Calculated properties

Calculations on a C atom (bonded to H and 2 C) of intact adsorbed hexafluoroacetylacetone (enol) on hydroxylated monoclinic HfO2(001), with 7.6 bridging OH per nm² (coverage 0.95 per nm²) with PBEsol ΔSCF on r²SCAN+rVV10 geometries (remark: its lab check passed, but had no case like this; at best metastable, as a reacted form is lower) yield a core-level C 1s binding energy (from the vacuum level of the adsorbate-free surface, calibrated to one measured line) of 289.57 eV.